First-principles data

When YN2 in C2/c (on the lattice of LaN2) is calculated with GAM, the density of states within about 0.2 eV of the Fermi level is 0.514 states/eV per atom.